AsCl5 in Pmmn by DFT-r2SCAN → formation energy -0.58 eV/atom
CuPt-type InGaP2 by DFT-HSE06 → formation energy -0.39 eV/atom
Ba2Al2GeSi in P-6m2 by r2SCAN+rVV10 → formation energy -0.54 eV/atom
NbSe2Cl2 in C2/m by r2SCAN+rVV10 → formation energy -1.17 eV/atom
PbPtSe in P3121 by DFT-r2SCAN → formation energy -0.45 eV/atom
PdPtGe2Se2 in P2_1 by DFT (LDA) → formation energy -0.53 eV/atom
BaSn3 in Pm-3m by DFT-PBE → formation energy -0.39 eV/atom; vs experimental value: BaSn3 (P63/mmc): formation enthalpy -189 kJ/mol (from Ba and grey Sn)
Mg4As2Se in Fd-3m by r2SCAN+rVV10 → formation energy -0.89 eV/atom
K2NaLuCl6 in Fm-3m by r2SCAN+rVV10 → formation energy -2.41 eV/atom
LiZnAuCl4 in P2 by r2SCAN+rVV10 → formation energy -1.21 eV/atom
RbTiF5 in Pmmn by DFT-r2SCAN → formation energy -3.55 eV/atom
Cs2BiReO6 in R3 by DFT-r2SCAN → formation energy -1.72 eV/atom
Rb5Ag3Cr4O16 in P-3m1 by r2SCAN+rVV10 → formation energy -1.78 eV/atom
ZrSiTe in P4/nmm by r2SCAN+rVV10 → formation energy -0.91 eV/atom
Li7RhPbSi in Amm2 by DFT-r2SCAN → formation energy -0.34 eV/atom
MgHf4Se8 in R-3m by DFT-r2SCAN → formation energy -1.49 eV/atom